Computed values

Formula, Symmetry, System, Theory, Formation enthalpy [eV atom⁻¹], observed
hexagonal ZnSe (zinc(II) selenide), "P6₃/mmc, No. 194", -, r2SCAN+D3(BJ), -0.52, "ZnSe (stilleite, F-43m): formation enthalpy -163 kJ/mol"
trigonal ZrTiSi₂O₈, "P321, No. 150", "P321 site ordering, fraction of unlike pairs = 100%", MACE-MPA-0 (machine-learned potential), -3.05, -
cubic NaPbI₃, "Pm3̄m, No. 221", -, PET-OMAD-S (machine-learned potential), -0.81, -
orthorhombic Fe₂CoCu, "Pmmm, No. 47", -, DFT (PBEsol), 0.10, -